Computed values

MgGa$_{2}$SeS$_{2}$Te (P1, triclinic) by rMS-RPBEl -> enthalpy of mixing ΔH$_{mix}$ from the P1 end members MgGa$_{2}$Se$_{3}$Te and MgGa$_{2}$S$_{3}$Te 1.547 meV atom⁻¹